Computed values

Crystal & Symmetry & Case & Theory & Remark & Result \\
\hline
ScZn2Ga & P4/mmm & Ge substituting for Ga, 12.5% Ge & r2SCAN+SOC & - & density of states within about 0.4 eV of the Fermi level 0.470 states/eV per atom \\
NiAg$_4$Al$_5$ & Pm, #6 & - & r²SCAN & - & density of states within about 0.4 eV of the Fermi level 0.263 states/eV per atom \\
A15 Nb3Pt & Pm-3n & - & HSE03 & - & density of states within about 0.4 eV of the Fermi level 0.937 states/eV per atom \\
Co$_6$ZrSi$_4$ & P$\bar{6}$m2, #187 & neutral V$_{\mathrm{Si}}$ defect (6-fold site), 33 atoms per supercell & PBEsol & - & density of states within about 0.4 eV of the Fermi level 0.773 states/eV per atom; spin polarisation near the Fermi level -1.10 %; net spin moment of the cell 0.277 μB; largest spin moment on one atom 0.071 μB \\
Sn$_3$Ge$_7$ & Imm2, #44 & - & LDA & - & density of states within about 0.4 eV of the Fermi level 0.074 states/eV per atom \\
Ca$_6$InO$_8$ & Fm$\bar{3}$m, #225 & - & HSEsol & - & density of states within about 0.4 eV of the Fermi level 0.345 states/eV per atom \\
Ti$_5$V$_8$ & R$\bar{3}$m, #166 & neutral O$_{\mathrm{i}}$ defect, 52 atoms per supercell & MS0 & - & density of states within about 0.4 eV of the Fermi level 1.397 states/eV per atom \\
Ag$_8$Cu & P$\bar{3}$1m, #162 & neutral V$_{\mathrm{Ag}}$ defect (next to 9 Ag and 3 Cu), 27 atoms per supercell & HSE06 & doubtful & density of states within about 0.4 eV of the Fermi level 0.244 states/eV per atom \\
PtAl$_4$Si & R$\bar{3}$m, #166 & neutral V$_{\mathrm{Pt}}$ defect, 24 atoms per supercell & v2-sregTM & - & density of states within about 0.4 eV of the Fermi level 0.317 states/eV per atom \\
Hf$_2$PdNi$_3$Al$_2$ & P$\bar{4}$m2, #115 & Mn$_{\mathrm{Ni}}$ defect (site 2 of 3), 1-in-12 replacement & r²SCAN & - & density of states within about 0.4 eV of the Fermi level 0.605 states/eV per atom \\
Ni$_2$B & I4/mcm, #140 & Ag$_{\mathrm{Ni}}$ defect, 1-in-16 replacement & PBEsol & - & density of states within about 0.4 eV of the Fermi level 0.613 states/eV per atom \\
Ga3AlN2P2 & R3m & - & r2SCAN+SOC & - & density of states within about 0.4 eV of the Fermi level 0.063 states/eV per atom \\
BaSrZn$_2$ & P4/mmm, #123 & neutral O$_{\mathrm{i}}$ defect, 32 atoms per supercell & SOGGA11 & - & density of states within about 0.4 eV of the Fermi level 0.779 states/eV per atom \\
V$_4$Cr$_3$Ga & P4/mmm, #123 & - & LDA & - & density of states within about 0.4 eV of the Fermi level 0.908 states/eV per atom \\
Mg$_{14}$NiSn & P$\bar{6}$m2, #187 & neutral V$_{\mathrm{Mg}}$ defect (next to 10 Mg and 2 Sn), 32 atoms per supercell & HSE06 & - & density of states within about 0.4 eV of the Fermi level 0.326 states/eV per atom \\
B2 NiAl & - & Hf$_{\mathrm{Al}}$ defect, 12.5% Hf doping & PBEsol & - & density of states within about 0.4 eV of the Fermi level 0.491 states/eV per atom \\